First-principles data

monoclinic ZrO2 in P21/c, C on O's site next to N on O's site, charge 0, spin 1/2, on the O site with 4 Zr at a mean 2.21 Å and the O site with 3 Zr at a mean 2.09 Å, about C1 symmetry, nucleus: Zr with 5 O at 2.03 to 2.46 Å, 1 C at 2.13 Å and 1 N at 2.15 Å, 2.15 Å from the atom with the most spin
functional: DD-PBE0 on HSE06 geometries
remark: this charge is never the stable one; the isotropic part is numerically unsure by about 3 MHz; the isotropic part lacks core polarization
isotropic hyperfine parameter a for zirconium-91: 10.2 MHz

ordered Hf0.5Zr0.5O2 in Pc, complex of a scandium dopant on a hafnium site and hydrogen at an interstitial site, polar orthorhombic phase, Hf and Zr in alternate (001) planes, charge -1, spin 1/2, about C1 symmetry, nucleus: Zr with 7 O at 2.05 to 2.25 Å, 3.54 Å from the atom with the most spin
functional: PBEsol on HSE06 geometries
remark: hardly checked against measurements for such a metal; this charge is never the stable one; much of the isotropic part may be the PAW potential's error; the isotropic part is numerically unsure by about 3 MHz; the orbital term is left out, and may be large; the isotropic part lacks core polarization
isotropic hyperfine parameter a for zirconium-91: -13.1 MHz